Simulation summary

According to r2SCAN, Ag2PdY3 [P4/mmm, tetragonal] (at 1.5 GPa) has a density of states within about 0.2 eV of the Fermi level of 0.665 states/eV per atom.
According to MS-B86bl, BaPtN [P42/mmc] has a density of states within about 0.2 eV of the Fermi level of 0.282 states/eV per atom.
According to HSE06, Al5Ag [P-1, triclinic] has a density of states within about 0.2 eV of the Fermi level of 0.275 states/eV per atom.
At the r2SCAN level, Al3GaSc2 [R-3m, rhombohedral] shows a density of states within about 0.2 eV of the Fermi level of 0.522 states/eV per atom.